First-principles data

formula	symmetry	system	theory	remark	result
HfNb6Mo2	C2/m	-	hybrid DFT (HSE06)	-	near-Fermi-level density of states (DOS, window half-width ≈ 0.2 eV) 0.915 states/eV per atom
LaIr$_2$GeP(100)	P4/nmm, #129	t$_{film}$ = 6.2 Å	DFT (r2SCAN)	-	near-Fermi-level density of states (DOS, window half-width ≈ 0.2 eV) 0.603 states/eV per atom
Mg2Rh	P-62m	-	rev-vdW-DF2	-	near-Fermi-level density of states (DOS, window half-width ≈ 0.2 eV) 0.350 states/eV per atom
Y$_5$HfP$_6$(010)	C2/m, #12	t$_{film}$ = 5.9 Å	DFT (r2SCAN)	-	near-Fermi-level density of states (DOS, window half-width ≈ 0.2 eV) 0.338 states/eV per atom
Al$_{12}$Si(001)	Im$\bar{3}$, #204	t$_{film}$ = 11.4 Å	DFT-PBEsol	-	near-Fermi-level density of states (DOS, window half-width ≈ 0.2 eV) 0.417 states/eV per atom
AgFeO$_2$	-	(001) thin film, about 10 Å thick, orientation given in the ordered crystal's axes, with copper in place of the outermost silver	hybrid DFT (HSE06)	-	near-Fermi-level density of states (DOS, window half-width ≈ 0.2 eV) 0.056 states/eV per atom; spin polarisation in the vicinity of the Fermi level 96.39 %; largest atomic spin magnetic moment 3.974 Bohr magnetons
Y$_6$In$_2$N	Fm$\bar{3}$m, #225	-	hybrid DFT (HSE06)	-	near-Fermi-level density of states (DOS, window half-width ≈ 0.2 eV) 0.723 states/eV per atom
LaZn$_4$(110)	Cmcm, #63	t$_{film}$ = 5.3 Å	DFT (r2SCAN)	doubtful	near-Fermi-level density of states (DOS, window half-width ≈ 0.2 eV) 0.502 states/eV per atom
Ba$_2$SrZn$_2$Ga$_2$(11$\bar{2}$0)	R$\bar{3}$m, #166	t$_{film}$ = 6.7 Å	HISS	-	near-Fermi-level density of states (DOS, window half-width ≈ 0.2 eV) 0.604 states/eV per atom
MgMo$_2$Si$_2$	P4/mbm, #127	-	DFT-PBEsol	-	near-Fermi-level density of states (DOS, window half-width ≈ 0.2 eV) 0.233 states/eV per atom; polycrystalline shear modulus in the Voigt-Reuss-Hill approximation 114.5 GPa; E$_{VRH}$ 284.3 GPa; C$_{11}$ 304.3 GPa; C$_{12}$ 97.78 GPa; C$_{13}$ 126.4 GPa
Ti$_2$CuAl	P2$_1$/m, #11	-	DFT (r2SCAN)	-	near-Fermi-level density of states (DOS, window half-width ≈ 0.2 eV) 0.690 states/eV per atom
Ti$_3$W$_4$(0001)	R$\bar{3}$m, #166	t$_{film}$ = 6.3 Å	r2SCAN+SOC	-	near-Fermi-level density of states (DOS, window half-width ≈ 0.2 eV) 1.306 states/eV per atom
CuS$_2$(10$\bar{1}$0)	R$\bar{3}$m, #166	t$_{film}$ = 8.4 Å	SOGGA	doubtful: the cells may differ in a second way, such as a distortion that only some of them made, so their differences needn't come from the stated change	near-Fermi-level density of states (DOS, window half-width ≈ 0.2 eV) 0.358 states/eV per atom
NpS2	P4/nmm	(001) surface, 14.9 Å film	hybrid DFT (HSE06)	-	near-Fermi-level density of states (DOS, window half-width ≈ 0.2 eV) 0.283 states/eV per atom; spin polarisation in the vicinity of the Fermi level 50.10 %; largest atomic spin magnetic moment 3.523 Bohr magnetons
SnSe(110)	I4/mmm, #139	t$_{film}$ = 12.1 Å	DFT-PBEsol	-	near-Fermi-level density of states (DOS, window half-width ≈ 0.2 eV) 0.130 states/eV per atom
Sc$_6$PtCu$_5$(010)	Cmmm, #65	t$_{film}$ = 13.6 Å	WC	-	near-Fermi-level density of states (DOS, window half-width ≈ 0.2 eV) 0.810 states/eV per atom
SrNiAl$_2$(11$\bar{2}$0)	R3m, #160	t$_{film}$ = 8.4 Å	r2SCAN+rVV10	doubtful	near-Fermi-level density of states (DOS, window half-width ≈ 0.2 eV) 0.539 states/eV per atom
Fe$_4$Pt$_5$Ni	P4/mmm, #123	-	HISS	-	near-Fermi-level density of states (DOS, window half-width ≈ 0.2 eV) 0.325 states/eV per atom; spin polarisation in the vicinity of the Fermi level -38.54 %
BaScSn(100)	P4/nmm, #129	t$_{film}$ = 7.4 Å	DFT-PBEsol	-	near-Fermi-level density of states (DOS, window half-width ≈ 0.2 eV) 1.479 states/eV per atom
ScZr$_2$Fe(110)	Pnma, #62	t$_{film}$ = 7.7 Å	hybrid DFT (HSE06)	-	near-Fermi-level density of states (DOS, window half-width ≈ 0.2 eV) 0.694 states/eV per atom
HfTi$_3$As$_2$P$_2$	P3m1, #156	-	DFT (r2SCAN)	-	near-Fermi-level density of states (DOS, window half-width ≈ 0.2 eV) 0.339 states/eV per atom
TiMnAl$_2$	P4/mmm, #123	-	DFT-PBEsol	-	near-Fermi-level density of states (DOS, window half-width ≈ 0.2 eV) 0.702 states/eV per atom; avg. Fermi velocity v$_F$ 3.000 10⁵ m/s; spin polarisation in the vicinity of the Fermi level -19.99 %; polycrystalline shear modulus in the Voigt-Reuss-Hill approximation 81.84 GPa; E$_{VRH}$ 203.0 GPa; C$_{11}$ 247.4 GPa
Ti$_4$In$_2$C(001)	I4$_1$/amd, #141	t$_{film}$ = 6.4 Å	DFT (r2SCAN)	-	near-Fermi-level density of states (DOS, window half-width ≈ 0.2 eV) 0.885 states/eV per atom
GeSb$_2$Te$_4$	R$\bar{3}$m, #166	-	DFT-PBEsol	-	near-Fermi-level density of states (DOS, window half-width ≈ 0.2 eV) 0.329 states/eV per atom